DFT results

According to HISS, ZrInGa2 (space group I-4m2) has a density of states within about 0.2 eV of the Fermi level of 0.230 states/eV per atom and a mean Fermi velocity of 9.184 10⁵ m/s.